formula, symmetry, case, method, lattice thermal conductivity in its best direction at 300 K by the Boltzmann equation in r2SCAN [W/(m K)], mean lattice thermal conductivity with one isotope of each element at 300 K by the Boltzmann equation in r2SCAN [W/(m K)], share of the heat-carrying phonons' scattering that is by four-phonon collisions at 300 K by the Boltzmann equation in r2SCAN [%], free path beyond which half of the heat is carried at 300 K by the Boltzmann equation in r2SCAN [nm], lattice thermal conductivity along a at 300 K by the Boltzmann equation in r2SCAN [W/(m K)], lattice thermal conductivity along b at 300 K by the Boltzmann equation in r2SCAN [W/(m K)]
copper mercury gallium sulfide CuHg₂GaS₄, "I-42m, no. 121", temperature: 300, r²SCAN, 1.31, 1.10, 37.5, 5.9, 1.31, 1.31